DFT results

| crystal | space group | case | theory | remark | formation energy [eV] |
|---|---|---|---|---|---|
| intermetallic Sr₂Pt₃NiAl₄ | #115 | neutral Al-on-Sr antisite, 30-atom supercell, elemental reference states | GGA-PBEsol | - | 2.11 |
| CaPtN | P42/mmc | neutral N interstitial, 24-atom cell, from the pure elements | OFR2 | doubtful: it includes the strain energy of another functional's geometry | 1.70 |
| Sr₂HfPtO₆ (strontium hafnium platinum oxide) | #12 | neutral O vacancy (5-fold site), 30-atom supercell, elemental reference states | r²SCAN+D3(BJ)-ATM | doubtful: it includes the strain energy of another functional's geometry | 3.20 |
| Cs₂ZrO₃ (cesium zirconium oxide) | #63 | neutral Zr vacancy, 36-atom supercell, elemental reference states | LDA | doubtful: it includes the strain energy of another functional's geometry | 16.67 |